Calculated properties

DFT (PBE) run on PbGeSe2 (P4/mmm), fixed CdPbSe2 cell finished: theoretical band gap = 0.00 eV
DFT (PBE) run on ordered W0.5Mo0.5Co3 (P-6m2), under uniaxial strain of +1.5% in the [11-20] direction finished: theoretical band gap = 0.00 eV
mBJ run on MgCd2Se3 (P21), under uniaxial strain of +1% in the [010] direction finished: theoretical band gap = 2.48 eV
GW (G0W0@LDA) run on titanium dioxide (TiO2) (P42/nmc), pressurized to 2 GPa finished: theoretical band gap = 3.91 eV; vs expt.: TiO2 (anatase, I41/amd) at ambient pressure: band gap = 3.3 eV (298 K, stated as direct)
PBEsol+D3(BJ) run on CuHgCl4 (P-4m2) finished: theoretical band gap = 0.00 eV
DFT-LDA run on ordered In0.5Al0.5Bi (P-4m2), +1.6% (001) biaxial strain finished: theoretical band gap = 0.00 eV
LAK run on ScTiTaO6 (P42nm) finished: theoretical band gap = 2.85 eV
HSE06@PBE run on barium germanate (BaGeO3) (Amm2) finished: theoretical band gap = 2.51 eV